DFT results

Calculations on the deprotonation of [MoO2F2(H2O)2] to [MoO2F2(OH)(H2O)]⁻ and H⁺ in aqueous solution with r2SCAN-D4/SMD//B3LYP-D4 with 12 explicit outer waters (remark: the same calculation in ωB97M-V/SMD missed its lab check; the method's mean absolute error on like measurements is 2.6 log units) yield a pKa at 25 °C of 4.0.